First-principles data

[DFT (PBEsol)] Ti2CAs (#166): DOS within ~0.4 eV of EF = 0.642 states/eV per atom
[DFT (r2SCAN)] Pd5HgSe (#123), point defect I_{Se}, 1 in 4: DOS within ~0.4 eV of EF = 0.376 states/eV per atom
[TASK] RhAg7 (#225), neutral point defect Vac_{Ag} (next to 12 Ag), 32-atom cell: DOS within ~0.4 eV of EF = 0.383 states/eV per atom
[hybrid DFT (HSE06)] Ag7Cu2 (#12): DOS within ~0.4 eV of EF = 0.231 states/eV per atom
[hybrid DFT (HSE06)] ZrPd2Si2 (#139): DOS within ~0.4 eV of EF = 0.392 states/eV per atom
[hybrid DFT (HSE06)] NbRh (#123), point defect Pd_{Rh}, 6.25% Pd: DOS within ~0.4 eV of EF = 0.657 states/eV per atom
[rSCAN] ZrPdHg2 (P4/mmm): DOS within ~0.4 eV of EF = 0.839 states/eV per atom
[DFT (r2SCAN)] LaAg2Zn10 (#2), neutral point defect Ag_{Zn} (next to 2 Ag, 1 La and 11 Zn), 26-atom cell: DOS within ~0.4 eV of EF = 0.372 states/eV per atom
[hybrid DFT (HSE06)] Nb3Te4 (#176), point defect Se_{Te} (6-fold site), 1 in 16: DOS within ~0.4 eV of EF = 0.287 states/eV per atom
[HSEsol] WAl5 (#182), point defect Co_{W}, 12.5% Co: DOS within ~0.4 eV of EF = 0.179 states/eV per atom
[optB88-vdW] TaCo2 (Fd-3m): DOS within ~0.4 eV of EF = 1.400 states/eV per atom, spin polarization near the Fermi level = -8.60 %, largest local spin magnetic moment μ_spin = 0.277 μ_B
[r²SCAN-L] HfNbTi3C5 (#107): DOS within ~0.4 eV of EF = 0.226 states/eV per atom